Relaxed structures from a DFT study of interstitial Si in Al7BN8 (Cm)

They can include metastable forms and reference structures, such as a clean host or a free molecule. Learned potentials proposed many of the starting structures, and made any amorphous part.

A periodic cell (Al105B15N120Si, charge +1, atomic moments summing to 0.5 μB), relaxed in r2SCAN with forces of up to 0.33 eV/Å left:
241
Lattice="9.7746 -9.1373 5.2844 -9.7746 -9.1373 -5.2844 4.8652 -9.1373 -10.5552" pbc="T T T"
Al -4.898 -18.271 -15.822
N -1.419 -15.882 -13.572
Al 0.053 -22.885 -13.13
N -1.828 -19.906 -13.071
Al -4.835 -16.738 -13.14
Al -0.013 -13.662 -13.134
B -1.755 -17.075 -13.04
N 0.802 -21.354 -12.277
N 0.604 -18.26 -12.273
N -4.21 -15.236 -12.271
N 0.923 -15.061 -12.19
Al -2.39 -14.965 -12.238
Si -2.466 -18.516 -12.138
N 2.964 -21.346 -10.659
N -1.933 -12.176 -10.652
Al -4.909 -15.245 -10.554
N 2.974 -15.135 -10.641
N 3.121 -24.379 -10.523
Al 0.112 -21.347 -10.518
Al 4.861 -21.337 -10.542
Al 0.01 -18.29 -10.514
N 3.101 -18.281 -10.534
N -1.77 -15.229 -10.53
Al 0.094 -15.215 -10.49
Al -0.041 -12.169 -10.545
N 3.117 -12.156 -10.506
N -1.902 -18.396 -10.447
N 5.521 -25.906 -9.623
Al 2.475 -22.894 -9.631
N 5.491 -22.833 -9.623
N 0.607 -19.796 -9.62
Al 2.487 -19.79 -9.625
N 5.465 -19.829 -9.627
N 0.597 -16.77 -9.633
Al 2.477 -16.775 -9.649
N -4.295 -16.75 -9.633
Al -2.42 -16.723 -9.607
N 5.453 -16.729 -9.634
N -4.295 -13.745 -9.635
Al -2.416 -13.726 -9.617
N 0.588 -13.664 -9.609
N 5.483 -13.726 -9.624
Al 2.464 -13.606 -9.565
N 0.595 -10.683 -9.635
Al 2.463 -10.666 -9.631
N 5.493 -10.632 -9.603
Al 4.936 -22.852 -7.852
Al 4.924 -16.769 -7.85
Al -4.841 -13.713 -7.854
Al -4.83 -10.688 -7.863
Al 0.053 -10.663 -7.862
Al 4.874 -10.749 -7.854
N 3.027 -22.985 -7.787
N 7.868 -22.503 -7.769
N 7.893 -19.86 -7.797
Al 0.064 -19.834 -7.835
Al 4.925 -19.782 -7.848
Al 9.805 -19.787 -7.843
N 3.011 -19.679 -7.787
N 3.013 -16.874 -7.812
Al 0.057 -16.754 -7.843
Al 9.815 -16.75 -7.846
N -1.861 -16.641 -7.786
N 7.897 -16.636 -7.795
N -1.868 -13.853 -7.788
N 7.908 -13.907 -7.793
Al 0.042 -13.726 -7.835
Al 4.936 -13.726 -7.843
N 3.022 -13.584 -7.767
N -6.747 -10.809 -7.805
N 2.994 -10.809 -7.788
N -1.862 -10.57 -7.828
N 3.039 -7.501 -7.788
N 0.647 -21.343 -6.972
Al 2.487 -21.337 -6.969
N 5.659 -21.303 -7.005
N 10.402 -21.297 -6.978
B 7.313 -21.249 -7.02
N 0.799 -18.29 -7.009
B 2.428 -18.299 -6.99
N 5.512 -18.272 -6.987
Al 7.351 -18.256 -6.968
N 10.58 -18.271 -6.999
B 7.327 -15.266 -7.002
N -4.084 -15.245 -7.011
B -2.451 -15.246 -6.983
N 0.638 -15.241 -6.988
Al 2.477 -15.243 -6.975
N 5.686 -15.249 -7.007
N 10.412 -15.25 -6.976
B -7.324 -12.189 -6.996
N -4.245 -12.2 -6.999
Al -2.406 -12.201 -6.986
N 0.796 -12.195 -7.004
B 2.423 -12.19 -6.974
N 5.524 -12.219 -6.969
N -4.064 -9.166 -7.035
B -2.426 -9.203 -7.028
N 0.658 -9.154 -7.01
N 5.551 -9.215 -6.95
Al 2.49 -9.148 -6.972
Al 7.36 -12.345 -6.934
N -1.872 -9.233 -5.506
N 2.957 -18.289 -5.408
N 12.752 -18.269 -5.376
N -1.925 -15.251 -5.396
N 7.852 -15.253 -5.391
N -6.793 -12.185 -5.401
N 2.955 -12.192 -5.394
N 2.965 -6.108 -5.388
Al 4.858 -18.282 -5.272
Al -0.025 -15.248 -5.271
N 3.12 -15.243 -5.259
Al 9.751 -15.247 -5.262
Al -4.893 -12.194 -5.28
N -1.77 -12.221 -5.263
Al 0.101 -12.21 -5.254
Al 4.85 -12.215 -5.253
Al 0.014 -9.18 -5.298
N -6.605 -9.132 -5.278
Al -4.726 -9.143 -5.27
Al 0.138 -6.096 -5.255
N 3.116 -21.337 -5.243
Al 4.991 -21.325 -5.248
Al 0.112 -18.289 -5.248
N 8.001 -18.281 -5.249
Al 9.876 -18.276 -5.247
Al 4.997 -15.249 -5.248
N 8 -12.227 -5.214
N 3.073 -9.157 -5.224
Al 4.919 -9.175 -5.168
Al -2.281 -7.688 -4.549
Al -7.244 -7.555 -4.539
N -4.138 -7.6 -4.454
Al 2.48 -19.843 -4.365
N 5.472 -19.778 -4.355
Al 7.353 -19.77 -4.365
Al -2.408 -16.797 -4.356
N 5.489 -16.792 -4.357
Al 7.367 -16.797 -4.355
N 0.6 -16.743 -4.358
Al 2.482 -16.736 -4.374
N 0.592 -13.751 -4.359
Al 2.47 -13.751 -4.379
N -4.294 -13.696 -4.356
Al -2.41 -13.702 -4.364
N -4.263 -10.693 -4.359
Al -2.378 -10.724 -4.38
Al -7.266 -10.629 -4.382
N 0.579 -7.662 -4.369
Al 2.481 -4.549 -4.353
N 0.6 -19.835 -4.347
N 10.375 -16.738 -4.345
Al 12.25 -16.725 -4.349
N 10.369 -13.752 -4.336
N 5.489 -13.705 -4.346
Al 7.367 -13.726 -4.332
N 0.582 -10.667 -4.345
Al 2.457 -10.657 -4.343
N 5.467 -10.726 -4.314
Al 2.452 -7.655 -4.348
N 0.595 -4.555 -4.332
Al 7.344 -10.809 -4.224
N -1.917 -7.859 -2.733
Al 0.073 -16.774 -2.577
Al 4.957 -16.758 -2.58
Al 9.834 -16.776 -2.571
N 3.043 -16.656 -2.557
N 3.028 -13.817 -2.561
Al 0.056 -13.715 -2.581
Al 4.943 -13.737 -2.571
Al 9.835 -13.713 -2.558
Al -4.767 -10.694 -2.585
Al 0.061 -10.71 -2.568
Al -0.027 -7.672 -2.605
Al 4.935 -7.64 -2.561
Al -4.008 -7.502 -2.626
Al 0.089 -4.582 -2.552
N -1.849 -16.892 -2.514
N 7.922 -16.885 -2.522
N -1.86 -13.624 -2.519
N 7.918 -13.596 -2.494
N -1.862 -10.914 -2.513
Al 4.924 -10.677 -2.536
N 3.014 -10.546 -2.506
N 3.019 -7.758 -2.516
N 3.013 -4.467 -2.508
N 7.919 -10.836 -2.436
N -1.842 -4.635 -2.431
B 2.455 -15.187 -1.756
N 0.669 -18.28 -1.7
Al 2.512 -18.286 -1.725
Al -2.388 -15.255 -1.692
N 0.806 -15.237 -1.749
N 5.541 -15.242 -1.714
Al 7.378 -15.24 -1.698
N 10.596 -15.245 -1.725
B 12.216 -15.238 -1.703
B -2.423 -12.246 -1.728
N 0.652 -12.213 -1.704
Al 2.489 -12.199 -1.699
N 5.697 -12.21 -1.708
B 7.334 -12.212 -1.67
Al -2.365 -9.313 -1.702
N 0.796 -9.161 -1.737
B 2.429 -9.152 -1.713
N 5.529 -9.155 -1.704
Al 7.371 -9.155 -1.677
N 0.598 -6.145 -1.733
Al 2.459 -6.124 -1.707
Al -2.404 -2.951 -1.668
N 0.819 -3.049 -1.717
B -2.489 -5.614 -1.443
N 2.977 -15.176 -0.271
N 7.851 -12.214 -0.064
N 2.96 -9.141 -0.118
Al 0.128 -15.229 0.017
Al 4.877 -15.248 0.011
N 8.045 -15.223 0.026
N 3.134 -12.178 0.026
Al 5.008 -12.196 0.043
Al 9.752 -12.198 0.027
Al 0.123 -9.147 0.022
Al 4.863 -9.149 0.013
N 8.01 -9.149 0.043
Al 0.015 -6.081 0.007
N 3.108 -6.105 0.017
Al 4.991 -6.107 0.027
Al 0.134 -3.037 0.038
Al 2.504 -13.674 0.906
Al 2.483 -10.69 0.918
N 5.49 -10.643 0.937
Al 7.371 -10.636 0.932
N 5.483 -7.651 0.93
Al 2.478 -7.592 0.919
Al 2.5 -4.61 0.915
N 5.484 -13.752 0.953
Al 7.366 -13.768 0.952
Al 9.851 -10.648 2.716
N 7.933 -10.51 2.771
B 7.347 -9.121 3.564

A periodic cell (Al105B15N120Si, charge +1, atomic moments summing to 0.5 μB), relaxed in r2SCAN with forces of up to 0.13 eV/Å left:
241
Lattice="9.7746 -9.1373 5.2844 -9.7746 -9.1373 -5.2844 4.8652 -9.1373 -10.5552" pbc="T T T"
N -1.453 -15.968 -13.541
Al -4.841 -16.747 -13.158
Al 0.059 -22.871 -13.138
N -1.833 -19.903 -13.081
B -1.985 -17.136 -13.14
Al 0.043 -13.645 -13.138
N 0.805 -21.332 -12.282
N 0.569 -18.221 -12.303
N -4.199 -15.243 -12.293
N 0.892 -15.117 -12.248
Al -2.383 -14.941 -12.241
Si -2.515 -18.562 -12.118
N 2.965 -21.328 -10.677
N 2.988 -15.204 -10.663
N -1.921 -12.17 -10.672
Al -4.899 -15.241 -10.567
Al -0.024 -12.166 -10.559
N 3.112 -24.363 -10.538
Al 0.108 -21.336 -10.525
N -1.91 -18.386 -10.459
Al 0.009 -18.28 -10.524
N 3.097 -18.273 -10.543
N -1.757 -15.236 -10.547
Al 0.129 -15.21 -10.526
N 3.128 -12.168 -10.531
N 5.486 -25.892 -9.657
N -4.276 -13.743 -9.652
Al 2.462 -10.684 -9.657
Al 2.476 -22.879 -9.644
N 5.494 -22.819 -9.641
N 0.605 -19.788 -9.636
Al 2.486 -19.775 -9.644
N 5.472 -19.82 -9.639
N 0.597 -16.768 -9.64
Al 2.487 -16.771 -9.648
N -4.292 -16.745 -9.643
Al -2.416 -16.714 -9.607
N 5.476 -16.728 -9.636
Al -2.394 -13.723 -9.629
N 0.597 -13.663 -9.631
Al 2.481 -13.654 -9.637
N 5.491 -13.722 -9.63
N 0.593 -10.674 -9.642
N 5.487 -10.624 -9.617
Al 4.943 -22.847 -7.869
Al 4.936 -19.779 -7.859
Al 9.824 -19.781 -7.854
Al 4.936 -16.77 -7.858
Al 0.061 -16.742 -7.853
Al 9.825 -16.739 -7.854
Al -4.821 -13.698 -7.868
Al 0.059 -13.717 -7.854
Al 4.93 -13.726 -7.859
Al 4.855 -10.759 -7.874
Al -4.816 -10.675 -7.874
Al 0.06 -10.649 -7.865
N 3.036 -22.978 -7.801
N 7.902 -22.515 -7.793
N 7.906 -19.863 -7.804
Al 0.072 -19.822 -7.846
N 3.02 -19.676 -7.804
N 3.02 -16.88 -7.808
N -1.859 -16.627 -7.788
N 7.907 -16.63 -7.797
N 7.917 -13.901 -7.799
N -1.856 -13.835 -7.798
N 3.017 -13.584 -7.799
N -6.733 -10.794 -7.821
N 2.982 -10.806 -7.808
N -1.854 -10.538 -7.811
N 3.037 -7.498 -7.803
N 0.657 -21.333 -6.989
Al 2.498 -21.327 -6.981
N 5.683 -21.306 -7.021
N 10.424 -21.284 -6.986
B 7.335 -21.247 -7.029
N 0.805 -18.28 -7.02
B 2.439 -18.281 -7.003
N 5.524 -18.273 -6.994
Al 7.363 -18.255 -6.974
N 10.587 -18.261 -7.009
B 7.334 -15.265 -7.011
N -4.073 -15.232 -7.021
B -2.443 -15.232 -6.99
N 0.643 -15.231 -6.996
Al 2.482 -15.235 -6.989
N 5.693 -15.245 -7.017
N 10.419 -15.234 -6.985
B -7.317 -12.181 -7.011
N -4.233 -12.186 -7.007
Al -2.394 -12.182 -6.99
N 0.797 -12.185 -7.014
B 2.417 -12.188 -6.998
N 5.52 -12.218 -6.983
N -4.058 -9.143 -7.041
B -2.428 -9.148 -7.021
N 0.654 -9.14 -7.004
Al 2.487 -9.145 -6.981
Al 7.355 -12.348 -6.947
N 5.504 -9.238 -6.944
N 2.968 -18.28 -5.414
N 12.743 -18.269 -5.391
N -1.92 -15.23 -5.4
N 7.858 -15.247 -5.395
N -6.791 -12.177 -5.412
N 2.954 -12.181 -5.408
N -1.885 -9.161 -5.429
N 2.979 -6.102 -5.403
N 3.137 -21.327 -5.26
Al 5.013 -21.319 -5.262
Al 0.12 -18.279 -5.258
Al 4.869 -18.279 -5.28
N 8.011 -18.271 -5.254
Al 9.883 -18.267 -5.257
Al -0.021 -15.234 -5.281
N 3.125 -15.229 -5.27
Al 5.001 -15.241 -5.261
Al 9.756 -15.238 -5.271
Al -4.893 -12.185 -5.292
N -1.768 -12.191 -5.263
Al 0.103 -12.19 -5.262
Al 4.849 -12.209 -5.266
N -6.604 -9.125 -5.298
Al -4.721 -9.132 -5.285
Al 0.004 -9.149 -5.289
Al 0.137 -6.08 -5.265
N 7.997 -12.219 -5.228
Al 4.899 -9.169 -5.165
N 3.061 -9.145 -5.231
Al -7.289 -7.548 -4.61
N 0.611 -19.825 -4.361
Al 2.492 -19.836 -4.38
N 5.491 -19.774 -4.363
Al 7.371 -19.76 -4.366
Al -2.397 -16.786 -4.366
N 5.492 -16.784 -4.366
Al 7.37 -16.791 -4.36
N 0.606 -16.73 -4.37
Al 2.487 -16.723 -4.387
N 10.379 -16.728 -4.351
Al 12.253 -16.718 -4.365
N -4.285 -13.679 -4.362
Al -2.403 -13.676 -4.371
N 0.593 -13.733 -4.37
Al 2.471 -13.739 -4.391
N 5.492 -13.695 -4.359
N -4.273 -10.683 -4.37
Al -2.386 -10.695 -4.382
Al -7.272 -10.62 -4.397
N 0.581 -10.647 -4.354
Al 2.451 -10.645 -4.352
N -4.167 -7.585 -4.448
Al -2.31 -7.596 -4.432
N 0.581 -7.637 -4.359
Al 2.458 -7.639 -4.354
N 0.624 -4.543 -4.357
Al 2.501 -4.537 -4.368
Al 7.369 -13.719 -4.341
N 10.373 -13.742 -4.348
N 5.465 -10.719 -4.324
Al 7.342 -10.804 -4.229
Al -4.477 -7.46 -2.654
Al 0.077 -16.76 -2.591
Al 9.838 -16.766 -2.576
Al 4.956 -16.741 -2.592
N 3.039 -16.627 -2.558
N 3.027 -13.802 -2.571
Al 0.058 -13.689 -2.595
Al 4.946 -13.717 -2.586
Al 9.839 -13.704 -2.569
Al -4.763 -10.68 -2.592
Al 0.051 -10.67 -2.576
Al 0.048 -7.604 -2.578
Al 4.943 -7.627 -2.568
Al 0.092 -4.571 -2.581
N -1.841 -16.873 -2.525
N 7.926 -16.88 -2.519
N -1.858 -13.577 -2.525
N 7.926 -13.592 -2.508
N -1.875 -10.785 -2.523
N 7.925 -10.824 -2.451
Al 4.926 -10.662 -2.545
N 3.017 -10.529 -2.518
N 3.028 -7.738 -2.523
N -1.882 -7.502 -2.543
N -1.821 -4.667 -2.51
N 3.038 -4.448 -2.523
N 0.808 -15.217 -1.762
B 2.459 -15.179 -1.774
N 0.672 -18.269 -1.716
Al 2.515 -18.281 -1.747
Al -2.384 -15.23 -1.71
N 5.544 -15.226 -1.734
Al 7.382 -15.233 -1.702
N 10.601 -15.236 -1.735
B 12.222 -15.233 -1.715
B -2.433 -12.2 -1.714
N 0.646 -12.183 -1.721
Al 2.487 -12.179 -1.713
N 5.703 -12.193 -1.723
B 7.341 -12.196 -1.679
Al -2.399 -9.143 -1.711
N 0.806 -9.135 -1.74
B 2.442 -9.136 -1.717
N 5.538 -9.142 -1.714
Al 7.379 -9.146 -1.684
N 0.652 -6.094 -1.719
Al 2.494 -6.093 -1.705
B -2.396 -5.98 -1.673
Al -2.376 -3.017 -1.702
N 0.83 -3.036 -1.737
N 2.982 -15.159 -0.274
N 7.864 -12.195 -0.094
N 2.976 -9.129 -0.128
Al 0.113 -15.205 -0.004
Al 4.886 -15.223 -0.019
N 8.045 -15.208 0.013
Al -0.001 -12.182 -0.002
N 3.135 -12.162 0.009
Al 5.012 -12.18 0.029
Al 9.766 -12.188 0.012
Al 0.12 -9.135 0.018
Al 4.877 -9.135 0.005
N 8.019 -9.139 0.034
Al 0.015 -6.084 0.006
N 3.133 -6.093 0.018
Al 5.01 -6.093 0.022
Al 0.141 -3.041 0.018
Al 2.511 -13.654 0.892
N 5.489 -13.736 0.93
Al 7.381 -13.744 0.927
Al 2.491 -10.675 0.908
N 5.5 -10.631 0.924
Al 7.382 -10.629 0.923
Al 2.493 -7.582 0.911
N 5.496 -7.638 0.924
Al 2.504 -4.603 0.908
Al 9.853 -10.641 2.7
N 7.938 -10.519 2.761
B 7.349 -9.125 3.558
Al 9.772 -9.135 5.278

A periodic cell (Al42B6N48Si, charge +3, atomic moments summing to 0.5 μB), relaxed in r2SCAN with forces of up to 0.22 eV/Å left:
97
Lattice="9.7657 0 0.0055 4.8829 -9.1373 0.0027 -0.0177 0 -10.5579" pbc="T T T"
N 3.07 -0.032 -10.55
Al 4.962 -6.112 -10.543
Al 9.689 -6.102 -10.483
N 12.837 -6.137 -10.495
N 7.993 -3.111 -10.546
Al 9.861 -3.09 -10.52
Al 4.933 -0.071 -10.51
Al 12.319 -7.742 -9.817
N 5.433 -7.676 -9.655
Al 7.283 -7.659 -9.746
Al 7.315 -4.569 -9.65
N 5.484 -1.606 -9.664
Al 7.345 -1.63 -9.69
Al 2.437 -1.544 -9.695
Al 2.463 -4.627 -9.611
N 5.43 -4.574 -9.622
N 10.352 -4.628 -9.565
N 10.33 -1.528 -9.618
N 10.277 -7.637 -9.413
B 9.359 -8.34 -8.274
N 12.76 -7.874 -8.007
N 7.981 -7.79 -7.904
Al 4.843 -7.636 -7.905
Al 9.744 -1.576 -7.871
Al 4.936 -1.539 -7.924
Al 4.972 -4.583 -7.833
N 7.863 -4.48 -7.793
Al 9.754 -4.491 -7.829
N 7.848 -1.783 -7.816
N 3.017 -1.485 -7.828
Al 11.064 -7.306 -7.709
N 3.046 -4.647 -7.696
N 10.305 -8.965 -7.098
N 5.513 -6.16 -7.022
Al 7.376 -6.111 -7.001
B 7.294 -3.093 -6.988
N 5.667 -3.029 -7
N 10.382 -3.011 -6.959
Al 7.391 -0.217 -6.997
N 0.67 -0.018 -7.012
Si 2.415 -0.048 -6.992
Al 2.445 -3.014 -6.929
N 10.701 -5.816 -6.819
B 12.172 -5.511 -6.621
N 7.829 -3.054 -5.4
N 7.854 -9.13 -5.316
N 12.801 -9.132 -5.269
Al 4.899 -6.076 -5.269
N 7.973 -6.109 -5.267
N 12.762 -5.985 -5.329
Al 9.752 -9.078 -5.241
Al 9.824 -6.044 -5.152
N 3.086 -3.021 -5.218
Al 4.97 -3.035 -5.24
Al 9.722 -3.036 -5.234
Al 0.028 0.001 -5.217
N 5.442 -7.593 -4.356
N 5.477 -4.58 -4.356
Al 7.348 -4.597 -4.358
N 5.453 -1.464 -4.38
Al 7.329 -1.512 -4.353
Al 7.322 -7.558 -4.31
N 10.359 -7.598 -4.334
Al 12.23 -7.62 -4.338
N 10.342 -4.515 -4.276
Al 2.448 -1.56 -4.293
N 10.338 -1.529 -4.341
Al 2.455 -4.464 -4.242
Al 4.914 -7.637 -2.565
Al 4.939 -4.573 -2.573
Al 4.927 -1.543 -2.571
Al 9.8 -1.538 -2.561
N 12.767 -7.749 -2.515
Al 9.809 -7.615 -2.538
N 7.892 -7.498 -2.507
N 7.886 -4.733 -2.516
Al 9.794 -4.6 -2.506
N 3.019 -4.45 -2.46
N 3.014 -1.677 -2.492
N 7.88 -1.428 -2.542
N 5.675 -6.107 -1.732
B 7.308 -6.102 -1.725
Al 12.233 -6.102 -1.68
B 2.428 -3.075 -1.687
N 5.519 -3.059 -1.722
Al 7.355 -3.08 -1.71
N 10.566 -3.062 -1.703
B 7.309 -0.067 -1.748
N 0.635 -0.018 -1.732
Al 2.469 -0.022 -1.724
N 5.671 -0.01 -1.705
N 10.392 -6.124 -1.629
N 7.849 -0.108 -0.212
N 7.829 -6.113 -0.112
N 2.953 -3.09 -0.096
Al 4.85 -3.089 -0.017
Al 9.752 -0.055 -0.025

A periodic cell (Al105B15N120Si, charge +2), relaxed in r2SCAN with forces of up to 0.11 eV/Å left:
241
Lattice="9.7746 -9.1373 5.2844 -9.7746 -9.1373 -5.2844 4.8652 -9.1373 -10.5552" pbc="T T T"
Al -4.891 -18.263 -15.808
N -1.287 -16.198 -13.411
N -1.871 -19.981 -13.095
Al -4.84 -16.744 -13.131
B -1.147 -17.423 -12.768
N 0.286 -18.088 -12.374
N 0.78 -21.334 -12.273
N -4.182 -15.261 -12.279
Al -2.347 -15.071 -12.287
N 0.934 -14.994 -12.173
Si -2.482 -18.604 -12.112
N 2.947 -21.338 -10.664
N -1.937 -12.194 -10.683
N 3.033 -18.263 -10.568
Al -4.906 -15.249 -10.561
N 2.969 -15.12 -10.635
N 3.133 -24.381 -10.516
Al 0.091 -21.35 -10.515
Al 4.846 -21.337 -10.544
Al -0.045 -18.276 -10.462
N -1.776 -15.267 -10.545
Al 0.089 -15.198 -10.485
Al 4.872 -15.212 -10.548
Al -0.042 -12.161 -10.547
N 3.106 -12.149 -10.504
N -1.945 -18.404 -10.414
N 5.569 -25.911 -9.586
Al 2.478 -22.895 -9.628
N 5.49 -22.825 -9.626
N 0.59 -19.786 -9.641
Al 2.472 -19.785 -9.634
N 5.438 -19.82 -9.64
N -4.315 -16.754 -9.629
N 0.583 -16.762 -9.633
Al 2.462 -16.754 -9.645
Al -2.449 -16.721 -9.578
N 5.426 -16.732 -9.638
N -4.298 -13.752 -9.644
Al -2.42 -13.745 -9.641
N 0.573 -13.653 -9.6
N 5.475 -13.726 -9.619
Al 2.451 -13.593 -9.559
N 0.591 -10.676 -9.635
Al 2.459 -10.657 -9.629
N 5.479 -10.64 -9.604
Al 4.952 -22.866 -7.851
Al 9.788 -22.745 -7.854
Al 4.92 -19.792 -7.852
Al -4.846 -13.718 -7.861
Al 4.862 -10.763 -7.858
Al -4.834 -10.691 -7.872
Al 0.044 -10.664 -7.864
N 3.038 -22.988 -7.783
N 7.895 -22.589 -7.794
N 7.884 -19.891 -7.8
Al 0.055 -19.83 -7.834
Al 9.801 -19.769 -7.849
N 3.003 -19.678 -7.8
N 2.998 -16.879 -7.81
Al 4.913 -16.781 -7.849
Al 0.042 -16.745 -7.832
N 7.885 -16.653 -7.796
Al 9.808 -16.745 -7.843
N -1.875 -16.638 -7.776
N -1.881 -13.858 -7.8
N 7.898 -13.934 -7.792
Al 9.813 -13.753 -7.843
Al 0.028 -13.723 -7.827
Al 4.917 -13.737 -7.842
N 3.006 -13.584 -7.76
N -6.749 -10.793 -7.787
N 2.988 -10.808 -7.784
N -1.869 -10.574 -7.838
N 3.041 -7.508 -7.79
N 0.648 -21.338 -6.981
Al 2.488 -21.335 -6.971
N 5.674 -21.32 -7.014
B 7.313 -21.283 -7.011
N 10.408 -21.262 -6.976
N 0.79 -18.285 -7.013
B 2.419 -18.287 -6.993
N 5.504 -18.285 -6.991
Al 7.342 -18.276 -6.969
N 10.581 -18.26 -6.996
N 5.674 -15.26 -7.008
B 7.314 -15.287 -7.001
N -4.096 -15.247 -7.011
B -2.463 -15.245 -6.979
N 0.627 -15.236 -6.979
Al 2.465 -15.243 -6.964
N 10.409 -15.243 -6.97
B -7.33 -12.192 -6.996
N -4.252 -12.204 -7.006
Al -2.413 -12.206 -6.995
N 0.785 -12.193 -6.997
B 2.407 -12.194 -6.965
N 5.501 -12.23 -6.965
N -4.074 -9.169 -7.045
B -2.432 -9.198 -7.044
N 0.652 -9.154 -7.014
Al 2.479 -9.15 -6.974
N 5.567 -9.22 -6.96
Al 7.329 -12.395 -6.93
N -1.873 -9.242 -5.51
N 2.951 -18.284 -5.403
N 12.755 -18.258 -5.372
N 7.842 -15.262 -5.391
N -1.935 -15.244 -5.392
N -6.799 -12.203 -5.409
N 2.934 -12.195 -5.384
N 2.966 -6.108 -5.394
Al 4.99 -21.333 -5.257
Al 4.851 -18.29 -5.275
N 7.997 -18.289 -5.253
Al -0.035 -15.248 -5.26
Al 9.741 -15.246 -5.259
Al -4.9 -12.201 -5.293
N -1.783 -12.224 -5.263
Al 4.827 -12.222 -5.251
Al 0.009 -9.183 -5.305
Al -4.723 -9.141 -5.282
Al 0.144 -6.087 -5.265
N 3.116 -21.33 -5.245
Al 0.109 -18.283 -5.242
Al 9.869 -18.271 -5.249
Al 4.987 -15.254 -5.248
N 3.111 -15.243 -5.249
Al 0.089 -12.212 -5.247
N 7.982 -12.23 -5.218
N 3.064 -9.16 -5.229
Al 4.908 -9.178 -5.167
N -6.613 -9.131 -5.198
Al -2.268 -7.682 -4.591
N -4.111 -7.581 -4.533
Al -7.194 -7.536 -4.456
Al 2.481 -19.836 -4.357
N 5.47 -19.789 -4.363
Al 7.349 -19.782 -4.377
Al -2.415 -16.791 -4.353
N 5.478 -16.798 -4.359
Al 7.356 -16.808 -4.358
Al 2.48 -16.733 -4.355
Al 2.456 -13.757 -4.363
N -4.308 -13.692 -4.351
Al -2.421 -13.702 -4.358
N 5.478 -13.706 -4.352
Al -7.292 -10.676 -4.4
N -4.274 -10.692 -4.365
Al -2.39 -10.724 -4.394
N 0.562 -7.659 -4.375
Al 2.442 -7.656 -4.354
Al 2.483 -4.544 -4.359
N 0.601 -19.829 -4.345
N 0.6 -16.74 -4.345
N 10.37 -16.734 -4.344
Al 12.243 -16.722 -4.347
N 0.579 -13.751 -4.346
Al 7.355 -13.733 -4.332
N 10.37 -13.749 -4.34
N 0.564 -10.665 -4.341
Al 2.442 -10.656 -4.34
N 5.443 -10.731 -4.315
N 0.598 -4.549 -4.337
Al 7.314 -10.829 -4.205
N -1.965 -7.804 -2.751
Al -4.029 -7.321 -2.732
Al 0.072 -16.769 -2.566
Al 4.957 -16.753 -2.581
Al 9.828 -16.775 -2.572
Al 0.048 -13.715 -2.569
Al 4.934 -13.721 -2.579
Al 9.833 -13.71 -2.562
Al -4.825 -10.736 -2.62
Al 0.039 -10.698 -2.567
Al -0.04 -7.651 -2.614
Al 4.912 -7.638 -2.557
Al 0.095 -4.57 -2.556
N -1.848 -16.876 -2.512
N 7.914 -16.895 -2.52
N 3.038 -16.634 -2.513
N 3.018 -13.822 -2.539
N -1.873 -13.606 -2.509
N 7.92 -13.592 -2.504
N -1.921 -10.871 -2.506
Al 4.904 -10.67 -2.534
N 2.995 -10.54 -2.506
N 2.999 -7.757 -2.52
N 3.006 -4.465 -2.512
N 7.912 -10.834 -2.435
N -1.832 -4.609 -2.435
N 0.674 -18.271 -1.682
Al 2.516 -18.273 -1.679
Al -2.39 -15.248 -1.685
N 0.818 -15.235 -1.726
B 2.457 -15.206 -1.735
N 5.543 -15.225 -1.743
Al 7.379 -15.232 -1.709
N 10.599 -15.242 -1.733
B 12.218 -15.238 -1.706
B -2.444 -12.233 -1.712
N 0.631 -12.201 -1.705
Al 2.473 -12.192 -1.699
N 5.694 -12.2 -1.711
B 7.33 -12.206 -1.667
Al -2.392 -9.246 -1.743
N 5.515 -9.15 -1.703
Al 7.358 -9.154 -1.672
N 0.767 -9.148 -1.743
B 2.415 -9.147 -1.714
N 0.586 -6.137 -1.734
Al 2.447 -6.122 -1.709
N 0.817 -3.042 -1.715
Al -2.397 -2.923 -1.671
B -2.479 -5.572 -1.432
N 3.003 -15.172 -0.195
N 7.856 -12.201 -0.073
N 2.944 -9.137 -0.121
Al 0.144 -15.236 0.036
Al 4.904 -15.218 -0.026
N 8.056 -15.209 0.01
N 3.129 -12.164 0.021
Al 5.008 -12.184 0.04
Al 9.757 -12.189 0.023
Al 0.089 -9.14 0.008
Al 4.852 -9.141 0.016
N 8.006 -9.141 0.042
N 3.095 -6.111 0.016
Al 4.98 -6.106 0.028
Al 0.118 -3.044 0.035
Al 7.385 -13.752 0.941
N 5.502 -13.742 0.95
Al 2.5 -13.648 0.899
Al 2.466 -10.683 0.913
N 5.489 -10.633 0.934
Al 7.371 -10.626 0.933
Al 2.46 -7.596 0.917
N 5.475 -7.646 0.934
Al 2.489 -4.622 0.917
Al 9.856 -10.635 2.72
N 7.94 -10.49 2.77
B 7.35 -9.108 3.568
